## Pb4CdS2Te3 [Cm]
PET-OMat-S (machine-learned potential) results
highest Gamma-point phonon wavenumber of the calculated cell: 191.3 cm⁻¹

## ScCo4Al [F-43m], Cu substituting for Co, 1 in 16
r2SCAN results
remark: doubtful
total magnetic moment per cell: 21.99 μB

## Y6Rh5Ga [C2/m], V_Y^0 (next to 2 Ga, 6 Rh and 6 Y), 24-site supercell, all Δμ = 0 relative to the elemental phases
HSE06 results
remark: doubtful: it includes the strain energy of another functional's geometry
formation energy: 1.73 eV

## Hf2CuAs4 [P-4m2]
r2SCAN results
a-axis length: 3.742 angstrom
c-axis length: 9.116 angstrom

## MgZn5SeTe5 [P1]
HSEsol results
theoretical largest gap near EF: 2.023 eV
theoretical HOMO-LUMO gap: 2.023 eV

## Sr2Ti2Bi2OF2 [Fmmm]
PBEsol results
remark: doubtful: it relaxed to a cell whose proportions differ from the given one's by over 8%
DOS within ~0.4 eV of EF: 0.339 states/eV per atom

## ordered CdS0.25Se0.75(010) surface [C2/m], 7.9 Å thick layer
LDA results
remark: doubtful: the gap is so narrow that the bands may be crossed or inverted
theoretical minimum vertical band gap: 0.071 eV

## Ca2CdO3, film, in (001) orientation,, approx. thickness: 10 Å, orientation: {110} (parent cubic basis), substitution: Mg for outermost Ca
PBEsol+D4 results
CBM depth below vacuum: 3.44 eV

## Cr2Rh5, film, in (001) orientation,, film thickness ca. 10 Å, Miller–Bravais indices {11-23} in the hexagonal parent, Au substitution at the outermost Rh positions
r2SCAN results
remark: doubtful
DOS within ~0.2 eV of EF: 1.040 states/eV per atom
spin polarization ratio near the Fermi energy: 38.94 %
maximum atom-resolved spin moment: 3.636 μB

## AgSb3 [R-3m], neutral N interstitial, 52-atom cell, Sb-rich
PBEsol results
formation energy: 1.87 eV

## Ag3Sn4(001) surface [C2/m], 5.5 Å thick layer
r2SCAN results
specific surface energy: 0.55 J/m²

## La2Rh4AgAs3 [P-4m2], V_Rh^0 (site 2 of 3), 30-site supercell, all Δμ = 0 relative to the elemental phases
r2SCAN+SOC results
remark: doubtful: it includes the strain energy of another functional's geometry
formation energy: 1.45 eV

## Fe11CoNi4 [C2/m]
HSE06 results
DOS within ~0.4 eV of EF: 0.298 states/eV per atom
spin polarization ratio near the Fermi energy: -29.43 %
maximum atom-resolved spin moment: 3.133 μB

## TbNi2P2(100) surface [I4/mmm], 5.7 Å thick layer
PBEsol results
theoretical VBM–CBM gap: 0.00 eV

## In7GaSb8 [Pmm2]
r2SCAN results
a-axis length: 4.603 angstrom
b-axis lattice constant: 9.213 angstrom
c-axis length: 12.99 angstrom

## Y6RhZn5 [Cmmm]
HSE06 results
theoretical VBM–CBM gap: 0.00 eV

## Fe2PtNi(11-20) surface [R-3m], 6.5 Å thick layer
PBEsol results
DOS within ~0.2 eV of EF: 0.987 states/eV per atom
spin polarization ratio near the Fermi energy: -59.01 %
maximum atom-resolved spin moment: 3.026 μB

## TiTa3 [P4/mmm], neutral Ti vacancy, 32-atom cell, Ti-rich
r2SCAN results
formation energy: 2.18 eV

## YB [R-3m], V_B^0, 28-atom simulation cell
r2SCAN results
average outward displacement of the defect's nearest neighbors: 0.324 angstrom
maximum displacement of a host atom from its unrelaxed position: 0.324 angstrom

## Zr6Sn2O [P4/mnc]
HSE06 results
DOS within ~0.4 eV of EF: 0.487 states/eV per atom

## Ta10Ga6C [P-31m], Si substituting for Ga, 1 in 12
r2SCAN results
ΔE_sub: -0.88 eV

## strontium tellurate, film, in (100) orientation,, ~8 Å thick
PBEsol results
a-axis length: 5.040 angstrom
b-axis lattice constant: 13.12 angstrom
average nearest-neighbour interatomic distance: 1.981 angstrom
vertical distance between the top and bottom atoms: 7.803 angstrom

## BiSb3Se4Te2 [Cm]
r2SCAN+D3(BJ)-ATM results
V/N: 29.8 Å3/atom

## Zr3WN6 [Cmc21], V_N^0 (site 3 of 4), 40-atom simulation cell
r2SCAN results
theoretical largest gap near EF: 1.507 eV
theoretical HOMO-LUMO gap: 0.000 eV

## Hf3ZrRh2 [P4/mmm]
PBEsol results
lowest zone-center optical phonon frequency (negative if imaginary): 62.09 cm⁻¹

## Ga7P3As3Sb [Cm], neutral P vacancy (site 3 of 3), 42-atom cell, from the pure elements
MACE-MPA-0+D3(BJ) (machine-learned potential) results
formation energy: 2.96 eV

## La2AgAl7 [P-4m2], neutral Al vacancy (site 3 of 5), 40-atom cell
HSE06 results
DOS within ~0.4 eV of EF: 0.255 states/eV per atom

## LaPdGeP [P4/nmm], V_La^0, 32-site supercell, all Δμ = 0 relative to the elemental phases
BLYP results
remark: doubtful: it includes the strain energy of another functional's geometry
formation energy: 4.03 eV

## Ti2MoAl3 [Cmmm]
PBEsol results
Debye temperature derived from elastic moduli: 515.2 K

## CaPt2AlGe(100) surface [P4/nmm], 4.1 Å thick layer
r2SCAN results
average nearest-neighbour interatomic distance: 2.520 angstrom
height difference between the highest and lowest nuclei in the film: 2.770 angstrom
smallest interatomic separation: 2.423 angstrom

## Pd3AuSn(001) surface [C2/c], 6.9 Å thick layer
r2SCAN results
theoretical VBM–CBM gap: 0.00 eV

## Sc5Ag4In [P4/mmm], V_Sc^0 (site 3 of 3), 40-atom simulation cell
PBEsol results
DOS within ~0.4 eV of EF: 0.962 states/eV per atom